Simulation summary

When InCr2SbO8 (space group C2/c) is calculated with PBE+U, the maximum local spin moment is 2.230 μ_B.
When WMoS2Se2 (space group P-6m2) is calculated with PBE+D3(BJ) (remark: doubtful), the one-third of the trace of the high-frequency dielectric tensor is 13.06 and the direction-averaged n(0) is 3.613.
We ran DFT (r2SCAN) on MgZnSn2O6 (space group R3) (remark: doubtful: it includes the strain energy of another functional's geometry) and found that its E_form is -2.02 eV per atom.
When NaLi2F3 (space group Immm) is calculated with DFT-PBEsol, the distance from Na to its farthest first-shell neighbor is 2.230 Å.
We ran MACE-MPA-0 (machine-learned potential) on AgFeAsCl (space group R3m) (remark: not the ground state; doubtful: it relaxed to a cell whose proportions differ from the given one's by over 8%) and found that its E_form is -0.10 eV per atom.
We ran optB86b-vdW on PbSrFeBiO6 (space group F-43m) (at 4 GPa) and found that its total magnetic moment per atom is 0.29 μ_B/atom.
We ran LDA (VWN) on FeNi2Ge (space group P4/mmm) (under biaxial strain of +1% in the (001) plane) (remark: not the ground state) and found that its total magnetic moment per atom is 0.57 μ_B/atom.
We ran DFT-PBE on Sc2AlGaO6 (space group R3) (+3.6% biaxial strain in the (0001) plane) and found that its volume per atom is 11.0 Å^3/atom.
In the lab, CsGeI3 (R3m) shows a band gap of 1.6 eV. When rhombohedral perovskite CsGeI3 is calculated with GW (G₀W₀@PBE), the computed band gap E_g is 1.56 eV.
We ran PET-MAD-S 1.6 (machine-learned potential) on Nb5CN4 (space group R-3m) and found that its bulk elastic modulus is 272 GPa.
When ReSeTe (space group P63mc) is calculated with PBE+D3(BJ), the electronic density of states near the Fermi level (within about 0.2 eV) is 0.815 states/eV per atom, the G_H is 30.93 GPa, the modulus of elasticity (Hill average) is 75.81 GPa, the c11 is 100.2 GPa, the c12 is 10.88 GPa and the c13 is 31.49 GPa.
We ran DFT-PBE on ScCu2GaO4 (space group P2/m) (remark: without LO-TO splitting) and found that its maximum zone-center phonon frequency (no LO-TO splitting) is 664 cm⁻¹.
We ran PBE+D3(BJ) on Mo4Se7Te (space group Pm) (+3% biaxial strain in the (001) plane) and found that its volume per atom is 21.2 Å^3/atom.
When RuPdGeSi (space group P21) is calculated with PET-OMat-S (machine-learned potential), the E_form is -0.42 eV per atom.
We ran DFT (LDA) on Mg3ZnO4 (space group Cmmm) (under biaxial strain of -3% in the (001) plane) and found that its computed direct gap E_g,dir is 3.650 eV.
Experimentally, CaSe (Fm-3m) has a smallest direct gap of 4.9 eV (NaCl structure, 2 K, at X). We ran RPBE on B1 CaSe and found that its computed direct gap E_g,dir is 3.358 eV.